{"compound": "slab model of the monoclinic HfO2 (111) surface (P21/c, free-standing, 3 cation layers)", "system": "unpassivated", "method": "HSE06 on r2SCAN+rVV10 geometries", "remark": "this method missed its lab check; the k-mesh can miss a band edge", "ionisation energy (from the bulk band edge, mean of both faces) [eV]": 8.07}
{"compound": "unsupported (101) nanosheet comprising 2 cationic layers of t-ZrO2 (P42/nmc)", "system": "indices based on a 3.6 × 3.6 × 5.2 Å unit cell, bare surfaces", "method": "r2SCAN+rVV10", "remark": "the same calculation in HSE06 missed its lab check; the k-mesh can miss a band edge", "ionisation energy (from the bulk band edge, mean of both faces) [eV]": 7.61}
{"compound": "unsupported (112) nanosheet comprising 8 cationic layers of t-Hf0.5Zr0.5O2 (P42/nmc)", "system": "+3% equibiaxial strain, adsorbate-free, plane-by-plane Hf/Zr alternation, hkl relative to a 3.6 × 3.6 × 5.2 Å cell", "method": "one-shot HSE06 on r2SCAN+rVV10 orbitals and geometries", "remark": "not checked against measurements; it may have no barrier to the lower form; only metastable; the k-mesh can miss a band edge", "ionisation energy (mean of both faces) [eV]": 7.13, "electron affinity (mean of both faces) [eV]": 1.76, "calculated band gap (counting any surface states) [eV]": 5.37}
{"compound": "substrate-free alpha-Al2O3 film (R-3c corundum) with (11-20) orientation and 6 layers of cations", "system": "Miller indices referred to a 4.8 × 4.8 × 13.0 Å cell, 5 H2O adsorbed per 36 Å² surface cell on each side", "method": "one-shot HSE06 on r2SCAN+rVV10 orbitals and geometries", "remark": "not checked against measurements; some molecules are loosely bound and turn easily; sensitive to the arrangement of H; the k-mesh can miss a band edge", "ionisation energy (mean of both faces) [eV]": 7.98, "electron affinity (mean of both faces) [eV]": 1.00, "calculated band gap (counting any surface states) [eV]": 6.98}